| Formula | Space group | System | Functional | Remark | Result |
|---|---|---|---|---|---|
| clean Cu(111) | - | ordered monolayer of the thiol C12H23F3S (R-SH → RS* + ½ H2, R = 12,12,12-trifluorododecyl), 3.04 molecules/nm², 1 per cell | rev-vdW-DF2 | without the metal adatoms that real thiolates bind | tail gauche bond count 0 per cell; mean count of surface attachment bonds 3 per molecule; average length of the bonds between the molecule's sulfur and surface copper 2.48 Å |
| H3PO4-aided reaction of Si(NHSiH3)(NH2)2-NHSiH3 (SiN cluster model) with liquid water to break the Si-N bond | - | explicit solvation by 3 further H2O, 1 mol dm⁻³ etchant, by an associative mechanism | ωB97M-V/SMD//B3LYP-D4 | this method missed its lab check | electronic energy of INT3 (adduct) relative to the separated reactants -132.4 kJ mol⁻¹; electronic energy change from the separated reactants to the fourth transition state (transfer of hydrogen) -102.2 kJ mol⁻¹; E_rel of intermediate 4 (adduct, electronic energy, zero at isolated reactants) -110.4 kJ mol⁻¹; electronic energy of the fifth transition state relative to the separated reactants (H transfer) -100.2 kJ/mol; Eel(INT5, adduct) − Eel(separated reactants) -118.2 kJ mol⁻¹; electronic energy of the sixth transition state relative to the separated reactants (Si-N breaks) -98.6 kJ/mol |
| aminated monoclinic HfO2(001) with 3.8 × 10¹⁴ cm⁻² bridging NH2 and 3.8 × 10¹⁴ cm⁻² bridging OH | - | reaction BuSH → SBu* + H* (by S-H scission; BuSH = butanethiol), 1.06 nm² supercell, gas pressure 10 Pa | transition-state theory on r²SCAN+rVV10 | this method missed its lab check on sticking probabilities; the product can fall back, so it assumes a further step that takes 1 s; the slab has a lower form; with estimated vibrations | log10(r_net / s⁻¹) per site at 150 °C, competing reactions neglected -5.1; log10(r_net / s⁻¹) per site at 250 °C, competing reactions neglected -6.8; log10(r_net / s⁻¹) per site at 350 °C, competing reactions neglected -8.0; log10(r_net / s⁻¹) per site at 450 °C, competing reactions neglected -8.8 |
| P21/c HfO2 co-doped with 3.12% Al on the cation sublattice and 1.56% F on the anion sublattice | - | stress-free, Hf31AlO63F SQS supercell, one configuration | r2SCAN | not checked against measurements | energy above the polar orthorhombic phase (Pca2_1) -60.7 meV per formula unit |
| gas-phase dissociative ionization e⁻ + AlMeCl2 → AlCl2⁺ + CH3 + 2 e⁻ | - | - | ωB97M-V//ωB97X-D3(BJ) | not checked against measurements | reaction threshold energy from thermochemistry at 0 K 11.40 eV |
| Sc2Ir | Fd-3m | after r2SCAN structural relaxation | HSE06 + Boltzmann transport with a constant relaxation time | the same calculation in r2SCAN missed its lab check on Hall coefficients for a constant mean free path | low-field ordinary Hall constant at 295 K (positive if hole-like) -15.2 ×10⁻¹⁰ m³/C |
| the reaction CHCHC(C)O* + O* → CCHC(C)O* + OH* on Mo(321) | - | - | RPBE//rev-vdW-DF2 | - | ΔE‡ from the separately adsorbed reactants 1.28 eV |
| atomic B on the Al/Ni-terminated NiAl(110) surface | - | 1.4 B atoms/nm², most stable site | r²SCAN+rVV10 on rescaled rev-vdW-DF2 geometries | the same calculation in rev-vdW-DF2 missed its lab check on pure metals | adsorption energy of B relative to gas-phase BH3 − 3/2 H2 (negative = exothermic) -0.31 eV |
| adlayer of CH3O on the Si-terminated (110) surface of Mo5Si3 | - | A = 1.01 nm² | rev-vdW-DF2 | not checked against measurements; the surface itself rearranges; at best metastable in rev-vdW-DF2 | mean formation energy per adsorbate at 11.9 per nm², referenced to CH4(g), H2O(g) and H2(g) 0.80 eV |
| amorphous SiO2 surface with an OH density of 4.1 nm⁻² | - | reaction O-H* + Ru(cymene)(chd) → O-Ru(chd)(cymene·H)* (Ru(cymene)(chd) = (1,3-cyclohexadiene)(p-cymene)ruthenium) at a full inhibitor layer of bis(dimethylamino)dimethylsilane (bound by SiMe2(NMe2)2 + H* → SiC4H12N* + C2H7N; 2.1 per nm²), less one molecule per cell,, 1.45 nm² supercell, gas pressure 10 Pa | transition-state theory on rev-vdW-DF2//r²SCAN+rVV10 | not checked against measurements; one patch of a glass that a learned potential made; the product can fall back, so it assumes a further step that takes 1 s; the reference layer relaxed to a lower form; the slab has a lower form; with estimated vibrations | log10(r_net / s⁻¹) per site at 150 °C, competing reactions neglected -22.7; log10(r_net / s⁻¹) per site at 250 °C, competing reactions neglected -21.5; log10(r_net / s⁻¹) per site at 350 °C, competing reactions neglected -20.6 |
| gaseous MgF(OH) | - | name: fluoro(hydroxo)magnesium | binary-encounter-Bethe (BEB) theory on Hartree-Fock orbitals with an ωB97M-V threshold | not checked against measurements | Maxwellian-averaged ionization rate coefficient at an electron temperature of 2 eV 7.7e-17 m³/s; Maxwellian-averaged ionization rate coefficient at an electron temperature of 3 eV 7.4e-16 m³/s; Maxwellian-averaged ionization rate coefficient at an electron temperature of 5 eV 5.5e-15 m³/s; Maxwellian-averaged ionization rate coefficient at an electron temperature of 10 eV 3.1e-14 m³/s |
| low-density amorphous InGaZnO4 (5.53 g/cm³) | - | In atom (bonded to 5 O at 2.03 to 2.29 Å), no defects, quench #4 | HSE06 on r²SCAN geometries | such values missed their lab check, which had only other elements; a learned potential made the glass | ¹¹⁵In quadrupole coupling C_Q (eQV_zz/h) -227 MHz |
| Mg-doped anatase TiO2 with 2 Mg substituting for Ti and 2 oxygen vacancies per 8 formula units | - | minimum-energy configuration among those examined, symmetry P21, at zero applied stress, ideal anatase axes ordered a ≤ b | r²SCAN+rVV10 | this method missed its lab check; the anatase cell is probably only metastable; the anatase cell is partly reconstructed | frequency of the a-polarised soft phonon 427 cm^-1; b-axis soft-mode frequency 170 cm^-1; frequency of the c-polarised soft phonon 75 cm^-1; proportion of the ionic dielectric response along a arising from the soft phonon 0.15; ratio of the soft-mode dielectric strength to the ionic permittivity along b 0.12; Δε_soft/ε_ion along c 0.13 |
| reaction Cu(hfac)2* + H* → Cu(hfac)* + Hhfac* on Al-terminated θ-CuAl2(001) | - | Hhfac: hexafluoroacetylacetone (enol), hfac: hexafluoroacetylacetonate | harmonic transition-state theory on r²SCAN+rVV10//rev-vdW-DF2 | the same calculation in rev-vdW-DF2 missed its lab check on barriers | log10 of the forward rate constant in s⁻¹ at 200 °C, per site at unit coverages 0.6; log10 of the forward rate constant in s⁻¹ at 300 °C, per site at unit coverages 2.7; log10 of the forward rate constant in s⁻¹ at 400 °C, per site at unit coverages 4.2; log10 of the reverse rate coefficient in s⁻¹ per surface site at 300 °C, for unit coverages of the reacting species 0.0 |
| Sc3RuC4 | Immm | r2SCAN-optimized geometry with lattice parameters a < b < c | LAK + Boltzmann transport with a constant mean free path | not checked against measurements; the lattice has imaginary phonons at 295 K in one or more functionals | transverse Lorentz-force magnetoresistance Δρ/ρ (mean over three axes, B × MFP = 100 T nm) 1.7 %; transverse Lorentz-force magnetoresistance Δρ/ρ (mean over three axes, B × MFP = 1000 T nm) 40 %; three-axis-averaged longitudinal orbital magnetoresistance at Bλ = 100 T·nm 0.72 %; three-axis-averaged longitudinal orbital magnetoresistance at Bλ = 1000 T·nm 9.8 % |
| reaction BC* → B* + C* on Al-terminated γ-TiAl(110) | - | - | r²SCAN+rVV10//rev-vdW-DF2 | the same calculation in rev-vdW-DF2 missed its lab check; the slab's lower magnetic state isn't used | activation barrier relative to the adsorbed reactant 1.27 eV |
| the gas-phase reaction Sc(hmds)3 → Sc(hmds)2 + hmds | - | hmds: bis(trimethylsilyl)amido | a collision-limit estimate on PBE0-D3(BJ) | not checked against measurements | log10 of an upper bound on the high-pressure rate constant in s⁻¹ at 200 °C -28.4; log10 of an upper bound on the high-pressure rate constant in s⁻¹ at 300 °C -19.5; log10 of an upper bound on the high-pressure rate constant in s⁻¹ at 400 °C -13.2 |
| zinc-blende indium monophosphide | F-43m | Vac_In, charge -1, spin 1, about C2v symmetry, nucleus: In with 4 P at 2.53 to 2.59 Å, 4.86 Å from the atom with the most spin, mean of 4 alike | PBEsol on HSE06 geometries | a lower, rearranged state exists; the ground state is unsure | net spin within the atom's Voronoi cell 0.009 electrons |
| clean Ru(0001) | - | reaction [C4H7O]* + Ru(dmbd)(CO)3 → [C4H7O]Ru(dmbd)(CO)2* + CO (Ru(dmbd)(CO)3 = tricarbonyl(2,3-dimethylbutadiene)ruthenium) at a full inhibitor layer of butanal (bound by butanal → C4H7O* + ½ H2; 3.8 per nm²), supercell area of 1.57 nm² | rev-vdW-DF2//r²SCAN+rVV10 | not checked against measurements; a spectator ligand has slipped on or left its metal | overall energy change of reaction from isolated reactants to isolated products 2.41 eV |
| antipolar orthorhombic Hf0.5Zr0.5O2 (Pbca) with 6.25 cat.% La, 6.25 cat.% Al and charge-compensating oxygen vacancies (3.12% of O sites) | - | stress-free, Hf14Zr14La2Al2O62 SQS supercell, one configuration | HSE06 on r²SCAN+rVV10 geometries | not checked against measurements; the polar phase is strongly distorted | energy above the polar orthorhombic phase (Pca2_1) 2.8 meV per formula unit |
| Si0.5Ge0.5(100)-(2×1) slab with one H adsorbed on each atom of the surface dimers | - | reaction Ge-H* + Ru(tmm)(CO)3 → Ge-Ru(CO)3(tmm·H)* (Ru(tmm)(CO)3 = tricarbonyl(trimethylenemethane)ruthenium), supercell area of 1.22 nm² | ωB97M-V//r²SCAN+rVV10 | not checked against measurements; one random arrangement of the alloy | reaction energy to the adsorbed products, relative to the separated reactants -1.23 eV |
| β-gallium sesquioxide | - | (Vac_Ga + N_O) complex, charge +4, at a 4-fold site of Ga and a 4-fold site of O, C1 but nearly Cs symmetry, local vibrational mode: the 3rd highest of 3, mostly of atoms other than the defect's N | HSE06 at r²SCAN's lattice | its lab check passed, but had no case like this | harmonic wavenumber ν̃ 1147 cm^-1 |
| interstitial H near the interface of SiO2 on Si(001) (model 2) | - | 0.1 Å into the Si from interface 2, bonded to 2 Si at charge +1, bonded to 1 Si at charge -1 | HSE06 | one site in one model; this method missed its lab check | (+1/0) charge transition level above the Si VBM 0.63 eV; E_CBM(Si) − ε(+1/0) 0.49 eV; thermodynamic transition level ε(+1/0) relative to the valence band maximum of amorphous SiO2 4.36 eV; thermodynamic transition level (+1/0), energy below the conduction band minimum of amorphous SiO2 3.11 eV |
| a-In–Ga–Zn–O with cation ratio In:Ga:Zn = 1:2:1 | - | O atom (neighbours Ga at 1.82 Å (which has 4 O), Zn at 1.93 Å (4 O), In at 2.18 Å (6 O), Zn at 2.37 Å (5 O)), pristine structure from quench run 3, 1 eV line broadening, absolute energy scale set by the measured peak of ZnO | r²SCAN with half a core hole | such values missed their lab check; a learned potential made the glass | O K-edge absorption onset at a cross section of 0.25 Mb 532.18 eV; absorption-weighted mean photon energy ⟨E⟩ at the O K edge from 528 to 548 eV 539.04 eV; position of the 1st of 3 absorption peaks at the O K edge 535.3 eV; energy position of oxygen K-edge XANES peak 2 of 3 539.2 eV; O K-edge photoabsorption peak location (no. 3 of 3) 545.1 eV |